Computed values

Pb4Sb6S13 (space group P1, no. 1), at a pressure of 1.5 GPa / HISS+SOC / calculated minimum direct band gap 1.600 eV / harmonic mean of the directional hole effective masses 0.720 mₑ